First-principles data

otherwise bare InN(11-20), reaction CH3* → CH2* + H* (decomposition of an adsorbed fragment; the group's H moves to a surface N atom that is three or more bonds from its site, and its C atom bonds to a surface In atom that is two bonds from its site) at two bonded surface atoms (In-CH3 and N-H), slab model with a 1.40 nm² lateral cell | r2SCAN+rVV10 | d(H-N) of the new bond, product: 1.02 angstrom | d(C-In) of the new bond, product: 2.26 angstrom